| compound | system | method | remark | result |
|---|---|---|---|---|
| oxygen vacancy with 2 incorporated hydrogen atoms near the interface of amorphous Al2O3 on amorphous InGaZnO4 | z = 2.4 Å into amorphous InGaZnO4, with z = 0 at interface 1 | HSE06 | one site in one model; the glass itself may hold the carrier; the passivant doesn't stay bonded at the defect; a nearby site is lower; a lower state of another sort isn't counted; includes a wider rearrangement of the stack; this method missed its lab check | trap energy E_T − E_V for the +4/+2 transition, with respect to the a-InGaZnO4 valence band 2.29 eV |
| interstitial O atom in the vicinity of the a-SiO2/a-InGaZnO4 interface | d = 1.1 Å from interface 2 into a-InGaZnO4, bonding: 3 In (q = +2), 1 Ga + 2 Zn (q = -2) | HISS | one site in one model; a metastable level in HSE06; not converged with the cell's size; the same calculation in HSE06 missed its lab check | trap energy E_T − E_V for the -1/-2 transition, with respect to the a-InGaZnO4 valence band 2.22 eV |
| oxygen vacancy with 2 incorporated fluorine atoms near the interface of amorphous HfO2 on amorphous InGaZnO4 | z = 0.0 Å into amorphous HfO2, with z = 0 at interface 1 | HISS | one site in one model; includes a wider rearrangement of the stack; the same calculation in HSE06 missed its lab check | trap energy E_T − E_V for the +2/0 transition, with respect to the a-InGaZnO4 valence band 2.16 eV |